Calculated properties

crystal & space group & theory & energy of mixing from Mg2Zn3O5 and Mg2Cd3O5 in the Cm structure [meV/atom] \\
\hline
Mg2Zn2CdO5 & Cm & GGA-PBEsol & 5.685 \\